Computed values

At the r2SCAN+rVV10 level, tetragonal Si3Ge(112) [diamond structure (110)] on a perovskite GdGaO3(001) substrate shows a work of separation of 1.99 J/m², a shortest distance across of 1.77 Å and an interface dipole of 1.80 eV.

According to r2SCAN+rVV10, Re(0001) on BiOCl(001) (remark: this method failed a lab check: a work of adhesion's change between two substrates) has a work of separation of 0.50 J/m², a work of adhesion (at most twice the metal's surface energy) of 0.50 J/m² and a contact angle of 148 degrees.

At the r2SCAN+rVV10 level, Ir(001) on Sb2O3(100) (remark: this method failed a lab check: a work of adhesion's change between two substrates) shows a work of separation of 1.22 J/m², a work of adhesion (at most twice the metal's surface energy) of 1.22 J/m² and a contact angle of 131 degrees.

At the r2SCAN+rVV10 level, orthorhombic LaYO3(100) on an orthorhombic ScAlN2(010) [wurtzite (10-10)] substrate shows a work of separation of 2.01 J/m², a shortest distance across of 1.99 Å and an interface dipole of 0.60 eV.

At the r2SCAN+rVV10 level, marcasite-type CuSe2(101) on a rock-salt TbTe(100) substrate shows a work of separation of 2.04 J/m², a shortest distance across of 2.76 Å and a contact potential of 1.85 eV.

At the r2SCAN+rVV10 level, Pnma SrCaSn(001) on P63/mmc AgCoO2(0001) shows a work of separation of 2.79 J/m², a shortest distance across of 2.34 Å and an interface dipole of -1.95 eV.

At the r2SCAN+rVV10 level, cubic CoSi(110) on a tetragonal Cu2ZnGeS4(110) substrate (remark: this method failed a lab check: work of separation) shows a work of separation of 1.15 J/m².

At the r2SCAN+rVV10 level, hexagonal SrPd5(0001) on a trigonal TiS2(0001) substrate (remark: this method failed a lab check: work of separation) shows a work of separation of 1.99 J/m².

At the r2SCAN+rVV10 level, ferroelectric orthorhombic HfO2(210) on an orthorhombic SiSe2(100) substrate shows a work of separation of 0.27 J/m², a shortest distance across of 2.79 Å and an interface dipole of 0.30 eV.

At the r2SCAN+rVV10 level, hexagonal CuAlO2(10-10) on a rhombohedral RbLaS2(0001) substrate shows a work of separation of 0.17 J/m², a shortest distance across of 2.91 Å and an interface dipole of 0.62 eV.

According to r2SCAN+rVV10, Mg(0001) on Nb2C(0001) has a work of separation of 2.98 J/m², a work of adhesion (at most twice the metal's surface energy) of 1.33 J/m², a contact angle of 0 degrees and a spacing of 2.46 Å.

According to r2SCAN+rVV10, Rh(111) on SnO2(101) (remark: this method failed a lab check: a work of adhesion's change between two substrates) has a work of separation of 2.18 J/m², a work of adhesion (at most twice the metal's surface energy) of 2.18 J/m² and a contact angle of 100 degrees.